{"compound": "an isolated pair of neutral W and Hg atoms", "system": "lowest electronic state found, head-on collision, by centre-of-mass energy", "method": "scalar-relativistic ωB97M-V", "remark": "not checked against measurements; lacks spin-orbit coupling, which matters here", "distance of closest approach (at 1 eV) [Å]": 2.306, "distance of closest approach (at 3 eV) [Å]": 2.114, "distance of closest approach (at 10 eV) [Å]": 1.839, "distance of closest approach (at 30 eV) [Å]": 1.566, "distance of closest approach (at 100 eV) [Å]": 1.267}